DFT results

[r2SCAN+rVV10] I4/mcm W5Si3(100) on Pn-3m SiC2N4(100): shortest distance across = 2.05 Å, interface dipole = 0.405 eV